Calculations on AlO7P2Rb (P-1, no. 2) with r2SCAN yield an effective hole mass along a direction 8 degrees from the crystallographic b axis of 2.6 m_e, a m_h* at 16° from [111] of 4.6 m_e and a m_h* at 23° from [10−1] of 33 m_e.

With r²SCAN+U, we obtain for CrLi4O6V (C2, no. 5) an effective hole mass along a direction tilted 2° from the normal to the a–b plane of 5.1 m_e, an effective hole mass parallel to b of 7.2 m_e and an effective mass of holes at 2° to the a-axis of 17 m_e.

Calculations on RbKFe2Cl8 (C2/m) with r²SCAN+U+rVV10 yield a hole effective mass m_h* at 9° from the (100) normal of 2.2 m_e, an effective hole mass parallel to b of 4.2 m_e and a m_h* (9° from c) of 10 m_e.

Calculations on BiO4Y (I41/a, no. 88) with r2SCAN yield a hole eff. mass (ab plane) of 5.7 m_e and a m*_h,∥c of 2.8 m_e.

With r2SCAN, we obtain for Ga5P3Se3 (Pmm2, no. 25) a m*_h,a of 0.30 m_e and a m*_h,∥c of 1.8 m_e.

With r2SCAN, we obtain for Cu2MnS4Zr (I-42m, no. 121) a hole eff. mass (ab plane) of 2.4 m_e and a m*_h,∥c of 3.2 m_e.

With r²SCAN+U, we obtain for CoCrO8P2 (P21/m, no. 11) a m_h* (14° from c) of 1.8 m_e, a hole effective mass m_h* at 14° from the (100) normal of 4.8 m_e and an effective hole mass parallel to b of 7.7 m_e.

With r²SCAN+rVV10, we obtain for AsLiRb2 (Cmcm, no. 63) a m*_h,∥c of 3.4 m_e, a m*_h,a of 4.3 m_e and an effective hole mass parallel to b of 8.5 m_e.

Calculations on I6PbSr2 (C2/m, no. 12) with r²SCAN+rVV10 yield an effective hole mass parallel to b of 1.2 m_e, a hole effective mass perpendicular to the ab plane of 1.4 m_e and a m*_h,a of 2.7 m_e.

With r2SCAN, we obtain for BiO8OsSc2 (Cmmm, no. 65) a m*_h,a of 11 m_e, an effective hole mass parallel to b of 11 m_e and a m*_h,∥c of 18 m_e.

With r²SCAN+rVV10, we obtain for Br2ClRb3 (P-3m1, no. 164) a hole eff. mass (ab plane) of 3.7 m_e and a m*_h,∥c of 23 m_e.

With r2SCAN, we obtain for FeAl3 (P42/mnm) a hole eff. mass (ab plane) of 0.85 m_e and a m*_h,∥c of 0.39 m_e.